{"compound": "amorphous HfO2 with 6.7 F per nm²", "system": "surface Hf atom (bonded to 3 O and 3 F, and to N of the adsorbate; 2.7 Å below the adsorbate-free surface's top heavy atom) beside intact adsorbed NH3, coverage 0.84 per nm²", "method": "r2SCAN on r2SCAN+rVV10 geometries", "remark": "one small patch, and a learned potential made the glass; the surface is metastable, as it has a lower form; a bond of the surface opens", "net Bader charge of the hafnium atom in the ground state [e]": 2.67, "Bader charge of Hf with the core hole (hole charge included) [e]": 2.84}